Calculated properties

We ran optB88-vdW//rev-vdW-DF2 on the dissociation of adsorbed Ni(CH₂CHCH) into adsorbed Ni and adsorbed CH₂CHCH on the Al-terminated Ni₂Al₃(101̄1) surface (remark: the same calculation in rev-vdW-DF2 missed its lab check) and found that its activation barrier from the adsorbed reactant is 0.51 eV.

When gaseous Co(NH2)(chd) (name: amido(1,3-cyclohexadiene)cobalt) is calculated with binary-encounter-Bethe (BEB) theory on G0W0 levels//ωB97X-D3(BJ) (remark: not checked against measurements; a ground state's spin is unsure), the total electron-impact ionization cross section at 8 eV is 0.159 Å², the total electron-impact ionization cross section at 10 eV is 0.927 Å², the total electron-impact ionization cross section at 12 eV is 1.92 Å², the total electron-impact ionization cross section at 15 eV is 4.14 Å², the total electron-impact ionization cross section at 20 eV is 8.53 Å² and the total electron-impact ionization cross section at 30 eV is 15.1 Å².

When the band of the symmetric Si-N stretch of NH bonded to two Si (mixed with the motion of the slab's own bonds; bend of SiH bonded to two Cl and N; one mode per cell) at the reacting site after the step N-H* + SiHCl3 → N-SiHCl2* + HCl on β-phase Si₃N₄ (0001) surface with areal densities of 6.0 NH₂/nm² and 6.0 NH/nm² (1.5 nm² cell) is calculated with rev-vdW-DF2 (remark: the product may have lower forms), the mean length of the stretching bonds is 1.735 Å.

When SiH₃SiH₂SiH₂ on nickel-terminated δ-Ni₂Si(100) (axes b < a < c) with a pre-existing CO coverage of 5.7 per nm² (1.05 nm² cell) is calculated with optB88-vdW//rev-vdW-DF2 (remark: the same calculation in rev-vdW-DF2 missed its lab check on clean surfaces; the layer rearranges into a higher form than its reference, and a lower one may exist), the formation energy (against SiH4(g) and H2(g)) is -1.45 eV.

When an O atom (bonded to 4 In at 2.18 to 2.26 Å) in a-In–Ga–Zn–O with cation ratio In:Ga:Zn = 10:1:1 (defect-free, quenched sample 5) is calculated with r²SCAN with semicore states (remark: such values missed their lab check; a learned potential made the glass), the quadrupole coupling C_Q of ¹⁷O is 2.94 MHz.

When substrate-free 1L h-BN with one adsorbed Cs atom is calculated with DFT-HSE06 (remark: a further charge may be stable), the most stable charge with Fermi level in mid gap is 1 e, the highest stable charge is 1 e and the lowest stable charge is 0.00 e.

When B on Si's site next to F on O's site in HfSiO4 (space group I41/amd) (charge -1, spin 1/2, about Cs symmetry, nucleus: B with 3 O at 1.44 to 1.46 Å, part of the defect and with the most spin) is calculated with DFT-HSE06 (remark: this charge is never the stable one; in a test radical the isotropic part was over 25% off the all-electron value), the principal ¹¹B hyperfine value (smallest in size) is 152 MHz, the principal ¹¹B hyperfine value (middle in size) is 153 MHz, the principal ¹¹B hyperfine value (largest in size) is 234 MHz and the core-polarization part of the isotropic ¹¹B hyperfine coupling is -30.5 MHz.

When an In atom (bonded to 6 O at 2.11 to 2.30 Å) in amorphous In-Ga-O with In:Ga = 3:1 (defect-free, quenched sample 8) is calculated with LAK on r²SCAN geometries (remark: such values missed their lab check, which had only other elements; a learned potential made the glass), the quadrupole coupling C_Q of ¹¹⁵In is -128 MHz.